Computed values

We ran LAK ΔSCF on r2SCAN geometries on a Zn atom (with a share of the trapped electrons; neighbours O at 1.92 and 1.93 Å; nearest metal In at 2.51 Å; 4.99 Å from the defect) at interstitial H (charge -1; as a hydroxyl; nearest metals Ga at 2.4 Å, In at 2.5 Å, Zn at 2.7 Å, In at 2.9 Å and In at 3.0 Å) in a-InGaZnO4 at a low density of 4.75 g/cm³ (remark: not checked against measurements; a learned potential made the glass; metals trap two of the electrons, and in HSE06 such forms are almost never as stable as charge +1; without the cell's charged background, about 0.2 eV higher per unit of positive charge) and found that its core-level Zn 2p binding-energy shift (relative to its element's mean in the defect-free film) is 0.18 eV.
When a Zn atom (neighbours O at 1.95, 1.97, 1.98 and 1.99 Å; nearest metal Zn at 2.85 Å) in amorphous phase of In-Ga-Zn-O with 1:1:4 cation stoichiometry (defect-free quenched configuration #1) is calculated with HSE06 ΔSCF on r2SCAN geometries (remark: not checked against measurements; a learned potential made the glass), the core-level Zn 2p binding-energy shift (relative to its element's mean in the defect-free film) is -0.20 eV.
When the (N_O–V_O) defect complex in zincite (ZnO) (charge -1, atom: Zn with 1 N at 1.91 Å and 2 O at 2.02 Å, 1.8 Å from the defect) is calculated with r2SCAN ΔSCF (remark: such values missed their lab check, which had only other elements), the core-level Zn 2p binding-energy shift (relative to the perfect crystal) is -0.49 eV, the initial-state part of the Zn 2p shift (relative to the perfect crystal) is 0.30 eV and the final-state (screening) part of the Zn 2p shift (relative to the perfect crystal) is -0.79 eV.